Calculated properties

MgTiV(PO4)3 (Cc); r2SCAN+U; per-atom electron population of the occupied O(2p) states: 5.1; oxygen 2p band centre (filled states only, valence band top at zero): -4.89 eV
Ba4RhO6 (R-3c); r2SCAN meta-GGA; per-atom electron population of the occupied Ba(5p) states: 5.8; barium 5p band centre (filled states only, valence band top at zero): -11.77 eV; per-atom electron population of the occupied Rh(4d) states: 7.1; rhodium 4d band centre (filled states only, valence band top at zero): -3.20 eV; per-atom electron population of the occupied O(2p) states: 5.2; oxygen 2p band centre (filled states only, valence band top at zero): -2.47 eV
Zr13Ru2 (P-1); r2SCAN meta-GGA; per-atom electron population of the occupied Zr(4d) states: 3.1; EF-referenced center of mass of the occupied Zr 4d partial DOS: -1.52 eV; per-atom electron population of the occupied Ru(4d) states: 7.4; EF-referenced center of mass of the occupied Ru 4d partial DOS: -2.69 eV
C2H6N6O2 (Cc); r2SCAN+rVV10; per-atom electron population of the occupied N(2p) states: 3.3; nitrogen 2p band centre (filled states only, valence band top at zero): -5.28 eV
AgMo3O6(PO4)2 (P21/m); r2SCAN+U; per-atom electron population of the occupied O(2p) states: 4.8; oxygen 2p band centre (filled states only, valence band top at zero): -3.84 eV
Na2SnS3·7H2O (P-1); r2SCAN+rVV10; per-atom electron population of the occupied Sn(5s) states: 1.2; tin 5s band centre (filled states only, valence band top at zero): -7.65 eV; per-atom electron population of the occupied Sn(5p) states: 1.9; tin 5p band centre (filled states only, valence band top at zero): -4.71 eV; per-atom electron population of the occupied O(2p) states: 5.0; oxygen 2p band centre (filled states only, valence band top at zero): -4.33 eV
Mg2Ag5In5 (Pmmm); r2SCAN meta-GGA; per-atom electron population of the occupied Ag(4d) states: 9.8; EF-referenced center of mass of the occupied Ag 4d partial DOS: -5.38 eV; per-atom electron population of the occupied In(5s) states: 1.3; EF-referenced center of mass of the occupied In 5s partial DOS: -5.93 eV; per-atom electron population of the occupied In(5p) states: 2.6; EF-referenced center of mass of the occupied In 5p partial DOS: -3.26 eV
La2Au4GaGe3 (P-4m2); r2SCAN meta-GGA; per-atom electron population of the occupied Ge(4p) states: 3.0; EF-referenced center of mass of the occupied Ge 4p partial DOS: -3.49 eV